RPBE ΔSCF on r2SCAN+rVV10 geometries predicts that an O atom (bonded to 3 Ta of the surface) of reacted acetic acid (split into C2H3O (on Ta), O (on Ta) and H (on Ta)) on bare θ-TaN(0001), ending in Ta (coverage 1.12 per nm²) (remark: not checked against measurements; the surface is metastable, as it has a lower form; other products may be lower) has a ΔBE(O 1s) vs. O bonded to C in AcOH(g) (adsorbate-free surface work function Φ added) of -2.60 eV. r2SCAN ΔSCF gives an O atom (of a hydroxyl; neighbours In at 2.24 Å (which has 6 O), In at 2.42 Å (5 O), In at 2.51 Å (5 O); H at 0.971 Å; 0.97 Å from the defect) at an O vacancy holding two H (charge +2; as one H on metal and a hydroxyl; the missing O was bonded to 3 In; nearest metals In at 2.0 Å, In at 2.3 Å, In at 2.7 Å, Zn at 2.8 Å and In at 3.5 Å) in amorphous In-Zn oxide (In:Zn = 5:1) (remark: a learned potential made the glass; without the cell's charged background, about 0.2 eV higher per unit of positive charge) a ΔBE(O 1s) relative to the O mean in the defect-free film of 1.66 eV. HSE06 ΔSCF on r2SCAN geometries predicts that Mg on Hf's site next to Ta on Hf's site in monoclinic HfO2 in P21/c (charge -1, atom: O with 1 Ta at 1.99 Å, 1 Hf at 2.03 Å and 1 Mg at 2.04 Å, 2.0 Å from the defect) (remark: such values missed their lab check) has an O 1s core-level shift relative to the same site in the perfect crystal of -0.30 eV and an O 1s XPS chemical shift vs. the mean of all oxygen sites in the defect-free crystal of -0.56 eV. r2SCAN ΔSCF predicts that an O atom (neighbours Ga at 1.81 Å (which has 4 O), Zn at 1.85 Å (4 O), Zn at 1.91 Å (4 O)) in amorphous Ga-Zn oxide (Ga:Zn = 1:1) (defect-free, quenched sample 8) (remark: not checked against measurements; a learned potential made the glass) has a ΔBE(O 1s) relative to the O mean in the defect-free film of -0.31 eV. HSE06 ΔSCF on r2SCAN geometries gives an O atom (neighbours In at 2.09 Å (which has 5 O), In at 2.16 Å (6 O), In at 2.21 Å (5 O); 2.58 Å from the defect) at interstitial H (charge -1; as H on metal; nearest metals In at 1.7 Å, In at 2.0 Å, In at 3.0 Å, In at 3.3 Å and In at 3.4 Å) in amorphous ternary oxide containing indium and gallium in a mole ratio of 3 to 1 (remark: not checked against measurements; a learned potential made the glass; usually not the lowest form at this charge; without the cell's charged background, about 0.2 eV higher per unit of positive charge) a ΔBE(O 1s) relative to the O mean in the defect-free film of -0.24 eV. PBEsol ΔSCF on HSE06 geometries gives an O atom (bonded to 1 Ga at 1.85 Å, 1 Zn at 2.02 Å and 2 In at 2.25 to 2.27 Å; 2.3 Å from the defect's centre; 3.2 Å into the amorphous InGaZn4O7 from the interface) at a Zn vacancy with added H (charge -1; 1.4 Å into the amorphous InGaZn4O7 from the interface) in a stack of a-HfO₂/a-InGaZn₄O₇ stack (remark: atoms' shifts narrowly missed their lab check; one small model of the interface; includes a wider rearrangement of the stack; the passivant doesn't stay bonded at the defect) an O 1s core-level shift with respect to the mean binding energy in the interior of a-InGaZn₄O₇ without the defect of 0.08 eV, an O 1s binding energy shift due to initial-state effects, relative to the line averaged over the interior of the amorphous InGaZn₄O₇ before the defect is introduced of -0.06 eV and a screening contribution to the O 1s binding-energy shift with respect to the average inside the a-InGaZn₄O₇ without the defect of 0.14 eV. HSE06 ΔSCF gives an O atom (bonded to 1 Si at 1.59 Å and 1 Zn at 1.88 Å with an angle of 134°; 1.7 Å from the defect's centre; 0.7 Å into the amorphous InGaZnO4 from the interface) at interstitial H (charge +1; 2.5 Å into the amorphous InGaZnO4 from the interface) in a stack of a-SiO₂/a-InGaZnO₄ stack (remark: atoms' shifts narrowly missed their lab check; one small model of the interface) an O 1s CLS vs. the same atom with the defect absent of 0.53 eV. PBEsol ΔSCF on r2SCAN geometries predicts that a B_{Mg}-F_{O} pair in rock-salt magnesium monoxide (charge 0, atom: O with 1 B at 1.46 Å and 5 Mg at 2.06 to 2.33 Å, 1.5 Å from the defect) (remark: such values missed their lab check) has a binding-energy shift of the O 1s photoemission peak from its position in the defect-free material of 1.20 eV. LAK ΔSCF on r2SCAN geometries gives an O atom (neighbours In at 2.10 Å (which has 5 O), In at 2.15 Å (3 O), In at 2.20 Å (6 O); 3.15 Å from the defect) at an O vacancy (charge 0; the missing O was bonded to 3 In; nearest metals In at 1.6 Å, In at 2.0 Å, In at 2.4 Å, Zn at 3.1 Å and In at 3.5 Å) in amorphous ternary oxide containing indium and zinc in a mole ratio of 2 to 1 (remark: not checked against measurements; a learned potential made the glass) a ΔBE(O 1s) relative to the O mean in the defect-free film of -0.17 eV. r2SCAN ΔSCF predicts that an O atom (neighbours Ga at 1.89 Å (which has 3 O), Ga at 1.98 Å (5 O), Ga at 2.06 Å (5 O); 3.02 Å from the defect) at an O vacancy (charge 0; the missing O was bonded to 3 Ga and 1 Zn; nearest metals Ga at 1.4 Å, Ga at 1.8 Å, Zn at 2.6 Å, Ga at 2.8 Å and Ga at 3.5 Å) in amorphous ternary oxide containing gallium and zinc in a mole ratio of 5 to 1 (remark: not checked against measurements; a learned potential made the glass; includes a lasting rearrangement of the glass) has a ΔBE(O 1s) relative to the O mean in the defect-free film of -1.18 eV. LAK ΔSCF on r2SCAN geometries gives an O atom (neighbours Ga at 1.82 Å (which has 4 O), In at 2.06 Å (6 O), In at 2.20 Å (4 O); 2.41 Å from the defect) at an O vacancy with one H 2.6 Å away (charge -1; as H on metal; the missing O was bonded to 3 In; the metals nearest to the vacant site are In at 1.5 Å, In at 2.0 Å, In at 2.3 Å, Ga at 3.1 Å and Zn at 3.2 Å) in amorphous mixed oxide of indium, gallium and zinc in the atomic proportions 2:3:1 (remark: not checked against measurements; a learned potential made the glass; metals trap two of the electrons, and in HSE06 such forms are almost never as stable as charge +1; without the cell's charged background, about 0.2 eV higher per unit of positive charge) a ΔBE(O 1s) relative to the O mean in the defect-free film of -0.76 eV. HSE06 ΔSCF gives an O atom (bonded to 2 Al at 1.68 to 1.74 Å with an angle of 125°; 2.1 Å from the defect's centre; 1.7 Å into the amorphous Al2O3 from the interface) at an O vacancy (charge +2; 0.5 Å into the amorphous Al2O3 from the interface) in a stack of amorphous Al2O3 on amorphous SiO2 (remark: atoms' shifts narrowly missed their lab check; one small model of the interface; includes a wider rearrangement of the stack) an O 1s CLS vs. the same atom with the defect absent of -1.52 eV. HSE06 ΔSCF predicts that an O atom (bonded to 2 Hf at 1.92 to 1.95 Å with an angle of 131°; 5.0 Å from the defect's centre; 0.2 Å into the monoclinic HfO2 from the interface) at interstitial H (charge -1; 1.5 Å into the amorphous SiO2 from the interface) in a stack of interface model of monoclinic HfO₂(001) on a-SiO₂ (remark: atoms' shifts narrowly missed their lab check; one small model of the interface; atoms move off their sites) has an O 1s CLS vs. the same atom with the defect absent of -1.86 eV. r2SCAN ΔSCF gives a C_{O}-W_{In} pair in bixbyite diindium trioxide (charge +3, on the In site with 6 O at 2.13 to 2.23 Å, atom: O with 1 C at 1.53 Å, 1 W at 2.01 Å and 1 In at 2.47 Å, 1.5 Å from the defect) (remark: such values missed their lab check) a binding-energy shift of the O 1s photoemission peak from its position in the defect-free material of 3.02 eV, an initial-state term of ΔE_B(O 1s) (defective minus perfect crystal) of 3.14 eV and a final-state contribution to the O 1s core-level shift relative to the perfect crystal of -0.12 eV. HSE06 ΔSCF gives an O atom (bonded to 3 Si at 1.75 to 1.92 Å; 4.7 Å from the defect's centre; 0.7 Å into the amorphous Si4O5N2 from the interface) at an N vacancy (charge +1; 1.6 Å into the amorphous Si4O5N2 from the interface) in a stack of Si4O5N2 on Si(001) (remark: atoms' shifts narrowly missed their lab check; one small model of the interface) an O 1s core-level shift with respect to the mean binding energy in the interior of a-Si₄O₅N₂ without the defect of 1.27 eV. HSE06 ΔSCF predicts that an O atom (bonded to 2 Si at 1.64 to 1.66 Å with an angle of 161°; 2.6 Å from the defect's centre; 2.9 Å into the amorphous SiO2 from the interface) at an O vacancy (charge 0; 2.2 Å into the amorphous SiO2 from the interface) in a stack of SiO₂/Si₀.₅Ge₀.₅(001) stack with the Si₀.₅Ge₀.₅ coherently strained to silicon (remark: atoms' shifts narrowly missed their lab check; one small model of the interface; the alloy is an ordered stand-in) has an O 1s core-level shift with respect to the mean binding energy in the interior of a-SiO₂ without the defect of -0.22 eV.